| Crystal | Space group | System | Theory | Remark | Result |
|---|---|---|---|---|---|
| CrNbGe | P-62m | isolated P impurity | r2SCAN | it replaces Ge; with a chemical potential of -0.04 eV for the replaced atom | ΔH_sol (elemental solute reference) -1.41 eV |
| Pd9Mn7 | I4/mmm | isolated Al impurity | r2SCAN | it replaces Mn; with a chemical potential of -0.88 eV for the replaced atom | ΔH_sol (elemental solute reference) -1.99 eV |
| HfB12 | Fm-3m | isolated Si impurity | r2SCAN | it replaces B; with a chemical potential of 0.0 eV for the replaced atom | ΔH_sol (elemental solute reference) 1.81 eV |
| fluorite-type CoSi2 | - | isolated Sb impurity | r2SCAN | it replaces Si; with a chemical potential of -0.25 eV for the replaced atom | ΔH_sol (elemental solute reference) 1.48 eV |
| GaTi2C MAX phase | - | isolated Si impurity | r2SCAN | it replaces Ga; with a chemical potential of -0.89 eV for the replaced atom | ΔH_sol (elemental solute reference) -0.99 eV |
| Nb3B2 | P4/mbm | isolated Si impurity | r2SCAN | it replaces B; with a chemical potential of -1.78 eV for the replaced atom | ΔH_sol (elemental solute reference) -1.29 eV |
| NbAs | I41md | dilute Sc solute | r2SCAN | it replaces Nb; with a chemical potential of -1.35 eV for the replaced atom | ΔH_sol (elemental solute reference) -1.64 eV |
| orthorhombic PtSi | Pnma | dilute W solute | r2SCAN | it replaces Pt; with a chemical potential of -1.38 eV for the replaced atom | ΔH_sol (elemental solute reference) 0.06 eV |
| MnP-type PdGe | Pnma | isolated P impurity | r2SCAN | it replaces Ge; with a chemical potential of -0.11 eV for the replaced atom | ΔH_sol (elemental solute reference) 0.17 eV |
| rhombohedral Bi | R-3m | dilute Si solute | r2SCAN+rVV10 | it replaces Bi | ΔH_sol (elemental solute reference) 1.13 eV; ΔH_sol at saturation 1.13 eV; ΔV -18.1 Å³ per solute atom |
| ScB12 | Fm-3m | dilute calcium incorporated on the scandium sublattice (Ca_Sc) | r2SCAN | with a chemical potential of -2.95 eV for the replaced atom | ΔH_sol (elemental solute reference) -1.96 eV |
| MoN | P63/mmc | dilute barium incorporated on the molybdenum sublattice (Ba_Mo) | r2SCAN | with a chemical potential of 0.0 eV for the replaced atom | ΔH_sol (elemental solute reference) 4.37 eV |